According to r2SCAN, heavily Se-doped In₂O₃ (Ia-3) with 2.08% substitution on the O sublattice (9.5×10²⁰ cm⁻³) (periodic array of neutral dopants, at the undoped r2SCAN lattice, no spin-orbit coupling) (remark: not checked against measurements) has a calculated average energy of the Se p in-gap band measured from the valence-band maximum of 0.54 eV, a calculated bottom of the Se p in-gap level, above E_VBM of 0.20 eV, a calculated upper edge of the Se p gap level relative to the VBM of 0.73 eV, an occupied fraction of the Se p-like level inside the energy gap of 100 % and a Se character of the Se p-like in-gap state of 28 %.